Ag₇PS₆ (P2₁3)
functional: DD-r²SCANH with spin-orbit coupling
DD-r²SCANH direct–fundamental gap difference E_g,dir − E_g: 0.00 eV

LiBi₃Si₂O₉ (P2₁/c)
functional: DD-r²SCANH with spin-orbit coupling
DD-r²SCANH direct–fundamental gap difference E_g,dir − E_g: 0.10 eV

RbKO (R-3m)
functional: DD-r²SCANH with spin-orbit coupling
DD-r²SCANH direct–fundamental gap difference E_g,dir − E_g: 0.28 eV

CaNbO₄ (P1̄)
functional: DD-r²SCANH with spin-orbit coupling
DD-r²SCANH direct–fundamental gap difference E_g,dir − E_g: 0.05 eV

alpha-quartz SiO₂ (P3₂21)
functional: DD-r²SCANH
DD-r²SCANH direct–fundamental gap difference E_g,dir − E_g: 0.31 eV

K2PtSe2 (Immm)
functional: DD-r²SCANH with spin-orbit coupling
DD-r²SCANH direct–fundamental gap difference E_g,dir − E_g: 0.53 eV

Hf₂ZrN₄ (C2/m)
functional: DD-r²SCANH with spin-orbit coupling
DD-r²SCANH direct–fundamental gap difference E_g,dir − E_g: 0.03 eV

ordered In₀.₂₅Ga₀.₇₅Se (P6₃mc)
functional: DD-r²SCANH with spin-orbit coupling
DD-r²SCANH direct–fundamental gap difference E_g,dir − E_g: 0.00 eV

stannite Cu₂HgGeS₄
functional: DD-r²SCANH with spin-orbit coupling
DD-r²SCANH direct–fundamental gap difference E_g,dir − E_g: 0.00 eV

TlAlSe₂ (I4/mcm)
functional: DD-r²SCANH with spin-orbit coupling
DD-r²SCANH direct–fundamental gap difference E_g,dir − E_g: 0.06 eV

Sr₂SF₂ (P3̄m1)
functional: DD-r²SCANH with spin-orbit coupling
DD-r²SCANH direct–fundamental gap difference E_g,dir − E_g: 0.02 eV

AgCd₂GaSe₂S₂ (Cm)
functional: DD-r²SCANH with spin-orbit coupling
DD-r²SCANH direct–fundamental gap difference E_g,dir − E_g: 0.00 eV

α-BiTaO₄
functional: DD-r²SCANH with spin-orbit coupling
DD-r²SCANH direct–fundamental gap difference E_g,dir − E_g: 0.00 eV

AgI (F-43m)
functional: DD-r²SCANH with spin-orbit coupling
DD-r²SCANH direct–fundamental gap difference E_g,dir − E_g: 0.00 eV

HfW₂O₈ (C2/c)
functional: DD-r²SCANH with spin-orbit coupling
DD-r²SCANH direct–fundamental gap difference E_g,dir − E_g: 0.02 eV

AgAlO2 (P63/mmc)
functional: DD-r²SCANH with spin-orbit coupling
DD-r²SCANH direct–fundamental gap difference E_g,dir − E_g: 1.24 eV